DFT results

At the r²SCAN level, a (1 0 3)-oriented surface of orthorhombic Ta₇WSi₁₆ [F222] shows a surface energy per unit area of 1.9 J m⁻².
According to r²SCAN, a (0 1 1)-oriented surface of orthorhombic magnesium orthoborate [Pnnm] has a surface energy per unit area of 0.9 J m⁻².
According to r²SCAN, the (0001) surface of PbAs2O6 [P-31m] (remark: may be polar) has a surface energy per unit area of 1.8 J m⁻².
At the r²SCAN level, a (1 0 3)-oriented surface of tetragonal BaLaPd₄Si₄ [P4/mmm] shows a surface energy per unit area of 1.0 J m⁻².
At the r²SCAN level, a (1 1 0)-oriented surface of tetragonal Zr₆CuAu₂ [I4/mmm] shows a surface energy per unit area of 1.8 J m⁻².
At the r²SCAN level, a (0001)-oriented surface of rhombohedral NaLiTlMgSbSe₄ [R3m] (remark: may be polar) shows a surface energy per unit area of 0.5 J m⁻².
At the r²SCAN level, the (02-21) surface of TiSi2N4 [R-3] shows a surface energy per unit area of 2.2 J m⁻².
According to r²SCAN, the (11-20) surface of Ba4Zr3O9(TeO3) [R3m] has a surface energy per unit area of 1.4 J m⁻².
According to r²SCAN, a (0 0 1)-oriented surface of orthorhombic Hf₂TiN [Immm] has a surface energy per unit area of 2.3 J m⁻².
According to r²SCAN, a (101̄2)-oriented surface of hexagonal AlTaN₂ [P6₃/mmc] has a surface energy per unit area of 2.7 J m⁻².
According to r²SCAN, a (1 1 1̄)-oriented surface of triclinic Bi₈In₃IrTa₃AsO₂₈ [P1] (remark: may be polar) has a surface energy per unit area of 0.9 J m⁻².
According to GGA-PBEsol, a (1 0 1)-oriented surface of tetragonal Li₅Zr₆PtCu₂₄ [P4̄m2] has a surface energy per unit area of 1.8 J m⁻².
According to r²SCAN, a (1 1 2)-oriented surface of tetragonal NaTe₂ [I4/mcm] (remark: perhaps lowered by a distortion) has a surface energy per unit area of 0.2 J m⁻².
According to r²SCAN, the (001) surface of PdAu7 [I4/mmm] has a surface energy per unit area of 1.1 J m⁻².
At the r²SCAN level, a (112̄1)-oriented surface of hexagonal NbMnSi [P6̄2m] shows a surface energy per unit area of 2.0 J m⁻².
At the r²SCAN level, a (0 0 1)-oriented surface of monoclinic Cu₁₁Au₇Si₂ [Cm] shows a surface energy per unit area of 1.1 J m⁻².
According to r²SCAN+D4, a (101̄1)-oriented surface of rhombohedral Ge₃P₂Se₃ [R3m] (remark: may be polar) has a surface energy per unit area of 0.3 J m⁻².
At the r²SCAN+rVV10 level, a (0001)-oriented surface of hexagonal Pr₂Os₂I [P6₃/mmc] shows a surface energy per unit area of 0.5 J m⁻².
According to r²SCAN, a (1 0 1)-oriented surface of orthorhombic ordered Rb₀.₅K₀.₅TaTeO₆ [Imm2] (remark: may be polar) has a surface energy per unit area of 1.2 J m⁻².
At the GGA-PBEsol level, a (2 1 0)-oriented surface of monoclinic TaW₃B₄ [Pm] shows a surface energy per unit area of 2.8 J m⁻².
At the r²SCAN level, the (100) surface of NaCu3Ga2Nb2O12 [Pn-3] (remark: may be polar) shows a surface energy per unit area of 1.1 J m⁻².
At the r²SCAN level, a (101̄0)-oriented surface of hexagonal ErPt₂Ga [P6₃/mmc] shows a surface energy per unit area of 1.5 J m⁻².
According to r²SCAN, a (3 3 1)-oriented surface of cubic Zr₆Ni₁₆Ge₇ [Fm3̄m] (spin-restricted) has a surface energy per unit area of 2.1 J m⁻².
According to r²SCAN+rVV10, the (211) surface of Zn2GeSiP4 [I-4] has a surface energy per unit area of 1.2 J m⁻².